DFT results

amorphous InGaZnO<sub>4</sub> cooled from the melt at 3 K/ps, 24 Ga atoms, no defects, quench #1; DFT (r2SCAN) (remark: not checked against measurements; a learned potential made the glass); initial-state Ga 1s core-level shift (CLS) from the mean binding energy of all Ga sites, averaged over the 15 with 4 O nearest neighbours: -0.05 eV; initial-state Ga 1s core-level shift (CLS) from the mean binding energy of all Ga sites, averaged over the 9 with 5 O nearest neighbours: 0.08 eV